First-principles data

Co8Ta3Mo in P3m1; EAM (force field); atomic volume: 13 Å³ per atom
Ru2NbTa in P4/mmm; AM05; atomic volume: 15 Å³ per atom
Si2GeO6 in C222, +0.75% biaxial strain in the (001) plane; HSE06@PBE; calculated energy gap: 6.5 eV
cubic scandium nitride, (001) biaxial strain, ε∥ = -2.25%, ε⊥ = 0; HSE06; calculated minimum direct energy gap: 1.873 eV [experiment: unstrained ScN (rock-salt, Fm-3m): smallest direct gap 2.1 eV]